[BEEF-vdW on rescaled rev-vdW-DF2 geometries] subsurface interstitial P under the Rh(111) surface, 1.8 P atoms/nm², most stable site 2.15 to 4.3 Å deep (remark: the same calculation in rev-vdW-DF2 missed its lab check on pure metals): P absorption energy E_abs referenced to gas-phase PH3 − 3/2 H2 (negative values are exothermic) = 0.47 eV, energy relative to the adsorbed state P* = 2.52 eV
[BEEF-vdW on rescaled rev-vdW-DF2 geometries] subsurface interstitial Si in stepped Mo(321), 1.8 × 10¹⁴ Si atoms/cm², most stable position in the 2.15–4.3 Å depth range (remark: the same calculation in rev-vdW-DF2 missed its lab check on pure metals; metastable, as a structure with a displaced host atom lies over 1 eV lower): absorption energy (Si taken from solid Si, negative if exothermic) = 5.04 eV, energy relative to the adsorbed state Si* = 6.53 eV
[r²SCAN+rVV10 on rescaled rev-vdW-DF2 geometries] F at a subsurface interstitial site of Ru(10-10), 1.4 × 10¹⁴ F atoms/cm², most stable position in the 2.15–4.3 Å depth range (remark: the same calculation in rev-vdW-DF2 missed its lab check on pure metals): absorption energy E_abs of F referenced to HF(g) − 1/2 H2(g) (negative when exothermic) = 5.82 eV, energy relative to the adsorbed state F* = 6.63 eV
[BEEF-vdW on rescaled rev-vdW-DF2 geometries] subsurface C_i beneath Si/Ti-terminated TiSi(210), axes b < c < a, 1.0 C atoms/nm², most stable site 2.15 to 4.3 Å deep (remark: the same calculation in rev-vdW-DF2 missed its lab check on pure metals): absorption energy (μ_C = E(CH4) − 2 E(H2), gas-phase references, exothermic negative) = 2.47 eV, energy relative to the adsorbed state C* = 0.13 eV
[rev-vdW-DF2] subsurface interstitial H under the Si-terminated hexagonal MoSi2(10-11) surface, 1.4 H atoms/nm², most stable site up to 2.15 Å deep (remark: this method missed its lab check on pure metals): hydrogen absorption energy E_abs referenced to gas-phase 1/2 H2 (negative values are exothermic) = 0.67 eV, energy relative to the adsorbed state H* = 1.11 eV